{"formula": "La3PSe2", "sg": "P-3m1, #164", "case": "neutral interstitial nitrogen atom, 24-atom cell", "xc": "HSE06", "density of states N(E) averaged over approximately E_F ± 0.4 eV [states/eV per atom]": 0.258}
{"formula": "TiWMoAl9", "sg": "Fmm2, #42", "xc": "GAM", "density of states N(E) averaged over approximately E_F ± 0.4 eV [states/eV per atom]": 0.383}
{"formula": "Ca2Pt3PdSi4", "sg": "C222, #21", "xc": "TPSS", "density of states N(E) averaged over approximately E_F ± 0.4 eV [states/eV per atom]": 0.423}
{"formula": "BaAu3Ge", "sg": "C2/m, #12", "case": "nickel at the gold position (4-fold site), 1 in 18", "xc": "r2SCAN+rVV10", "density of states N(E) averaged over approximately E_F ± 0.4 eV [states/eV per atom]": 0.371}